We ran r2SCAN+rVV10 on LuSe₂S in Cmcm and found that its net magnetic moment is 0.00 μB per atom. We ran r2SCAN+rVV10 on K4Li2WNiAs4 in I222 and found that its net magnetic moment is 0.00 μB per atom. We ran r2SCAN+U on CuPt₂TiO₇ in P1̄ and found that its net magnetic moment is 0.00 μB per atom. When ScGaTi₂NbSbO₁₂ in Cm is calculated with DFT-r2SCAN, the net magnetic moment is 0.00 μB per atom. We ran DFT-r2SCAN on ZnSiO3 in Pbca and found that its net magnetic moment is 0.00 μB per atom. We ran HSEsol on CsGaTe2 in C2/c and found that its net magnetic moment is 0.00 μB per atom. When SrTiPd2Bi2 in R3m is calculated with DFT-r2SCAN, the net magnetic moment is 0.00 μB per atom. We ran r2SCAN+rVV10 on Zn₈Bi₃Sb₁₃ in P1 and found that its net magnetic moment is 0.00 μB per atom. We ran DFT-r2SCAN on ScMgCu₂ in Fm3̄m and found that its net magnetic moment is 0.00 μB per atom. We ran DFT-PBEsol on Ta₄ReSi₃ in I4/mcm and found that its net magnetic moment is 0.00 μB per atom. We ran DFT-PBEsol on VW3 in Fm-3m and found that its net magnetic moment is 0.00 μB per atom. We ran DFT-r2SCAN on La₂MgC₄ in P4/mbm and found that its net magnetic moment is 0.00 μB per atom.